Ti5Ru3 (#123)
functional: HSE06 hybrid DFT
calculated band gap: 0.00 eV

KZrTe2, thin film exposing the (11-20) face, roughly 8 angstroms thick, using the ordered phase's crystallographic axes
functional: HSE06 hybrid DFT
calculated band gap: 0.00 eV

SrAuAs (I41md), (110) surface, 12.4 Å film
functional: HSE06 hybrid DFT
calculated band gap: 0.62 eV

BaSr2In3Sn3H3 (#146)
functional: r2SCAN0
calculated band gap: 1.63 eV

SrCaS2 (#141)
functional: PBE0
calculated band gap: 4.13 eV

PbSe (#194), (11-20) slab, d_slab = 8.4 Å
functional: sX-LDA
calculated band gap: 1.00 eV
observed: bulk PbSe (phase not stated): band gap = 0.27 eV (300 K, direct, at L point)

WReSSe3 (Pmn21)
functional: HSE06+D3(BJ)
calculated band gap: 0.00 eV

Co2FeGe (#221)
functional: HSE06 hybrid DFT
calculated band gap: 0.00 eV

Ba2ZnBi2 (#36)
functional: HSEsol
calculated band gap: 0.24 eV

Ba2InGa3O8 (#166)
functional: HSE06 hybrid DFT
calculated band gap: 2.90 eV

MgY2Ag (#123), (110) slab, d_slab = 7.8 Å
functional: HISS
calculated band gap: 0.00 eV

Ru2Co3 (C2/m), (100) surface, 3.6 Å film
functional: r2SCAN meta-GGA
calculated band gap: 0.00 eV

Ca2PbBr6 (#162), (10-10) slab, d_slab = 12.6 Å
functional: r2SCAN meta-GGA
calculated band gap: 4.17 eV

Ga2Al3As3Sb2 (Imm2), (100) surface, 8.3 Å film
functional: HSE06 hybrid DFT
calculated band gap: 1.28 eV

CoNiCuAl2 (#156)
functional: vdW-DF2
calculated band gap: 0.00 eV

U2Ru2Sn (P4/mbm), (100) surface, 11.2 Å film
functional: DFT (PBEsol)
calculated band gap: 0.00 eV

Cu2ZnSiS3Se (#8)
functional: DFT (PBEsol)
calculated band gap: 1.01 eV

Fr2SnI4 (I4/mmm), (100) surface, 6.1 Å film
functional: r2SCAN meta-GGA
calculated band gap: 1.94 eV

Rb2CaZn2S4 (#12), (010) slab, d_slab = 5.9 Å
functional: DFT (PBEsol)
calculated band gap: 0.86 eV

Pb2CdS3 (#71), (001) slab, d_slab = 18.2 Å
functional: HSEsol
calculated band gap: 1.06 eV

Sr4SiGeF16 (#12)
functional: MS0
calculated band gap: 6.32 eV

SrCu4Ga4 (I4/m), (101) surface, 7.9 Å film
functional: BLYP
calculated band gap: 0.00 eV

CuBi (#51), two-dimensional (2D) nanosheet, number of layers: 2
functional: HSE06+D3(BJ)
calculated band gap: 0.00 eV
observed: bulk CuBi (NiAs type, P63/mmc): band gap = 0 eV (a metal, no gap)

TiTaIr2 (#123), (110) slab, d_slab = 8.2 Å
functional: HISS
calculated band gap: 0.00 eV

Y3RhNi (#11), (110) slab, d_slab = 13.7 Å
functional: HSE06 hybrid DFT
calculated band gap: 0.00 eV

ZrTa5Nb4 (#123), (110) slab, d_slab = 9.3 Å
functional: HSE06 hybrid DFT
calculated band gap: 0.00 eV

HfTiNbPd (#99), (110) slab, d_slab = 4.6 Å
functional: HSE06 hybrid DFT
calculated band gap: 0.00 eV

hR24-WB3 (R-3m), (10-10) surface, 4.5 Å film
functional: DFT (PBEsol)
calculated band gap: 0.00 eV

TaPt5 (#65), (010) slab, d_slab = 11.8 Å
functional: HSE12
calculated band gap: 0.00 eV

Sc3Cu (Pnma), (100) surface, 9.2 Å film
functional: DFT (PBEsol)
calculated band gap: 0.00 eV

TiZn3, thin film exposing the (0001) face, thickness ~8 Å, Ag replacing the outermost Zn atoms
functional: HSE06 hybrid DFT
calculated band gap: 0.00 eV

Au3Ag7 (C2/m), (110) surface, 7.8 Å film
functional: DFT (PBEsol)
calculated band gap: 0.00 eV